We ran LDA on Pb6Se5Te in C2/m (remark: doubtful: it includes the strain energy of another functional's geometry) and found that its energy of formation is -0.46 eV/atom. We ran r2SCAN on V₂PdGa in P4/mmm and found that its volume is 13.8 Å³/atom.